compound, space group, case, functional, remark, result
tetragonal HfO₃Sr, -, "hafnium-site manganese, 1 out of 6", HSE06, -, substitution energy 6.1 eV
Pt₄Si₃Sr₂, "I4̄m2, No. 119", "(100) face, 4.1-Å-thick slab", PBEsol, -, work function 3.8 eV
PtSr₂Zn₇, "C222, No. 21", "zinc-site gold (site 4 of 5), 1 out of 21", r²SCAN+rVV10, doubtful: it includes the strain energy of another functional's geometry, substitution energy -0.8 eV
BaCaO₆Ta₂, "P4/mmm, No. 123", "neutral calcium monovacancy, cell size N_atoms = 40", rev-vdW-DF2, -, density of states within about 0.4 eV of the Fermi level 0.224 states/eV per atom
Al₄AsGa₄P₇, "P1, No. 1", "neutral hydrogen at an interstitial site, pure-element reservoirs, 32-atom supercell", N12, doubtful: it includes the strain energy of another functional's geometry, defect formation energy 1.8 eV
CuLi₂NiO₄, "P2/m, No. 10", "neutral native lithium interstitial, cell size N_atoms = 32", PBEsol, -, density of states within about 0.4 eV of the Fermi level 0.267 states/eV per atom
CuInLa, "P31m, No. 157", "indium-site magnesium, 1 out of 9", HSE12s, -, density of states within about 0.4 eV of the Fermi level 0.612 states/eV per atom
Zr3C, R-3m, "(11-20) surface, 6.5 Å film", r2SCAN, -, work function 3.1 eV
SrPdMnGe2, I-4m2, "neutral Pd-on-Ge antisite, 25-atom cell", vdW-DF-C09, -, density of states within about 0.4 eV of the Fermi level 0.544 states/eV per atom; spin polarisation near the Fermi level 7.11 %; net spin moment of the cell 16.41 μB; largest spin moment on one atom 3.571 μB
Sc2GeTe, R-3m, "As substituting for Te, 1 in 7", r2SCAN, -, lattice constant a 3.994 Å; lattice constant c 19.97 Å; mean distance from the doped site to its 6 nearest neighbours 2.825 Å; change in volume per atom -1.730 %
SSe₄TeY₄, "Cm, No. 8", -, mBEEF, -, energy of formation -2.1 eV per atom
CoMnRhSi, "F4̄3m, No. 216", -, PBEsol, -, elastic constant C12 195.7 GPa; elastic constant C44 117.9 GPa; largest spin moment on one atom 3.295 μB; Poisson's ratio (Hill average) 0.330; longitudinal speed of sound in a polycrystal 6.489 km/s; transverse speed of sound in a polycrystal 3.271 km/s
FeMnTa₂, "Fm3̄m, No. 225", "(110) face, 6.4-Å-thick slab", r2SCAN, -, net moment 0.7 μB per atom
Ge₂InNaO₆ pyroxene, -, "neutral oxygen monovacancy (3-fold site), pure-element reservoirs, 40-atom supercell", LDA, doubtful: it includes the strain energy of another functional's geometry, defect formation energy 3.8 eV
GaO₆Sc₃, "R3̄, No. 148", "gallium-site zinc (site 1 of 2), 1 out of 4", r²SCAN+rVV10, -, computed widest gap near the Fermi level 4.449 eV; computed gap between filled and empty levels 0.000 eV
CaSn₂Zn₂, "P4/nmm, No. 129", -, r2SCAN, -, density of states within about 0.4 eV of the Fermi level 0.207 states/eV per atom
KS₂Ti, "R3m, No. 160", "neutral sulfur monovacancy (site 2 of 2), pure-element reservoirs, 28-atom supercell", SevenNet-0 (machine-learned potential), -, defect formation energy 2.9 eV
ordered Cd₀.₅Zn₀.₅Se, "C2, No. 5", "selenium-site bismuth (next to 1 Cd and 3 Zn), 1 out of 18", r2SCAN, -, net spin moment of the cell 1 μB; largest spin moment on one atom 0.239 μB
breyite (CaSiO3), P-1, "Cu substituting for Ca (site 3 of 3), 1 in 6", SOGGA, -, net spin moment of the cell 0.999 μB; largest spin moment on one atom 0.578 μB
F₆GaInMn, "P312, No. 149", "neutral lithium at an interstitial site, cell size N_atoms = 27", HSE06, doubtful, computed widest gap near the Fermi level 1.589 eV
Al₂As₃Ga₂P, "Fmm2, No. 42", "neutral native arsenic interstitial, pure-element reservoirs, 40-atom supercell", MACE-MPA-0+D3(BJ) (machine-learned potential), -, defect formation energy 2.8 eV
H₃KO₂, "P2₁/c, No. 14", -, r2SCAN, -, lattice constant a 5.818 Å; lattice constant b 5.733 Å; lattice constant c 7.825 Å
Ge₂La₃PdPt, "C2/c, No. 15", -, HSE06, -, computed band gap 0.0 eV
CHfSbZr, "P3̄m1, No. 164", "(112̄0) face, 8.5-Å-thick slab", BEEF-vdW, -, work function 4.1 eV
CsMgTlCl6, P312, "(11-20) surface, 6.6 Å film", LDA, -, electron affinity 5.3 eV
O₄SrY₂, "Fd3̄m, No. 227", "yttrium-site calcium, 1 out of 8", r2SCAN, -, substitution energy 4.4 eV
AsSTh, "P4/nmm, No. 129", "(100) face, 9.9-Å-thick slab", PBEsol, -, surface energy 1.2 J/m²
As₂Fe₄Y, "P4₂/mnm, No. 136", "(100) face, 10.7-Å-thick slab", MS-PBEl, -, density of states within about 0.2 eV of the Fermi level 0.676 states/eV per atom; spin polarisation near the Fermi level -1.51 %; largest spin moment on one atom 2.581 μB
SrAg2RhF8, P2/m, "neutral Ag vacancy, 36-atom cell", HSE12s, -, net spin moment of the cell 4 μB; largest spin moment on one atom 0.734 μB
AgI, "P6₃mc, No. 186", "neutral iodine monovacancy (site 1 of 2), cell size N_atoms = 32", r²SCAN+D3(BJ), -, mean outward shift of the defect site's first shell of neighbours -0.181 Å; largest shift of a host atom 0.254 Å
SnPb5SeTeS4, Pm, -, r2SCAN, -, hole mass (harmonic mean over directions) 0.211 m_e; energy of mixing from SnPb5SeTe5 and SnPb5SeS5 in the Pm structure 21.17 meV/atom
ordered Ge₀.₇₅Si₀.₂₅, "Pmc2₁, No. 26", "(010) face, slab thickness 20.6 Å, H-passivated", HSE06, -, computed smallest direct gap 1.189 eV